non-crystalline InGaZnO4 formed by cooling at 3 kelvin per picosecond, In atom (neighbours O at 2.05, 2.09, 2.18, 2.21 and 2.30 Å; nearest metal In at 3.32 Å; 5.6 Å from the defect) at an O vacancy (charge +1; the missing O was bonded to 2 In and 1 Zn; nearest metals In at 2.0 Å, In at 2.1 Å, Zn at 2.1 Å, Ga at 2.9 Å and Zn at 3.4 Å); LAK on r2SCAN geometries (remark: not checked against measurements; a learned potential made the glass; the isotropic part lacks core polarization; this form is never the stable one in HSE06); a_iso(¹¹⁵In): 117 MHz; principal ¹¹⁵In hyperfine coupling constant of least magnitude: 114 MHz; ¹¹⁵In HFCC (intermediate-magnitude principal component): 115 MHz; strongest principal hyperfine coupling to the indium-115 nucleus: 123 MHz